DFT results

Within GGA-PBEsol, Hf$_{0.5}$Zr$_{0.5}$O$_2$ in the antipolar Pbca structure with a cation-site Si doping level of 6.25% (epitaxial constraint: polar phase (001), biaxial strain +1%, orientation of lowest energy for this phase, 1 SQS, Hf$_{15}$Zr$_{15}$Si$_2$O$_{64}$) (remark: not checked against measurements) is found to have an energy difference ΔE w.r.t. the monoclinic (m) film of 88.4 meV per formula unit.
tetragonal (P42/nmc) ZrO2 with Si on 6.25% of the cation sites (clamped to the polar phase's (111) plane at +3% biaxial strain, in its own lowest orientation, one quasi-random Zr30Si2O64 cell) was studied in r²SCAN+rVV10 (remark: this method missed its lab check; the tetragonal cell is distorted, and is tetragonal only on average), where its energy difference ΔE w.r.t. the monoclinic (m) film equals -41.5 meV per formula unit.
Within DFT-LDA, polar orthorhombic (Pca21) ZrO2 with Ge on 6.25% of the cation sites (clamped to the polar phase's (001) plane at +3% biaxial strain, in its own lowest orientation, one quasi-random Zr30Ge2O64 cell) (remark: not checked against measurements) is found to have an energy difference ΔE w.r.t. the monoclinic (m) film of 72.0 meV per formula unit.